Q: What does PET-OMat-S+D3(BJ) (machine-learned potential) give for MgZnHfO₄ (Imma)?
A: The mean atomic volume is 11.7 Å³ per atom.

Q: What does r²SCAN give for VCu₇ (Fm-3m)?
A: The mean atomic volume is 12.0 Å³ per atom.

Task: estimate the r²SCAN result for TiNbWAl₉ (Fmm2).
Answer: mean atomic volume 15.3 Å³ per atom

Task: estimate the SG4 result for Zn2Ge2Bi3As (C2).
Answer: mean atomic volume 28.6 Å³ per atom

Q: What does PBEsol give for Ag2PbSnS2Se2 (C2)?
A: The mean atomic volume is 24.7 Å³ per atom.

Task: estimate the rSCAN result for MgHfSb (P4/nmm).
Answer: mean atomic volume 22.6 Å³ per atom

Task: estimate the PET-MAD-S 1.6 (machine-learned potential) result for CuPtB₂ (I-4m2) (at 4.5 GPa).
Answer: mean atomic volume 12.4 Å³ per atom

Task: estimate the SCAN result for BaMgPt₂In (I-4m2).
Answer: mean atomic volume 23.0 Å³ per atom

Q: What does r²SCAN give for Mo₂Ru₂CoIrSi₆ (Fmm2)?
A: The mean atomic volume is 15.1 Å³ per atom.

Task: estimate the optB88-vdW result for Ti₂Pt₂Ni₂InAl (P-4m2).
Answer: mean atomic volume 15.0 Å³ per atom

Task: estimate the r²SCAN result for Ta₂MoN₃ (R32) (uniaxially strained by +1% along [0001]).
Answer: mean atomic volume 10.6 Å³ per atom

Q: What does PET-MAD-S 1.6 (machine-learned potential) give for HfGe (Pnma)?
A: The mean atomic volume is 18.1 Å³ per atom.

Task: estimate the PBEsol result for Cu₂Al₂STe₃ (C2).
Answer: mean atomic volume 24.4 Å³ per atom

Q: What does PET-OMat-S (machine-learned potential) give for CoPd₃ (I4/mmm)?
A: The mean atomic volume is 14.4 Å³ per atom.

Task: estimate the PBEsol result for RuRh₄Ti₅ (P4/mmm).
Answer: mean atomic volume 14.4 Å³ per atom

Task: estimate the MS2 result for Au₃NbSeTe₃ (R3m).
Answer: mean atomic volume 29.0 Å³ per atom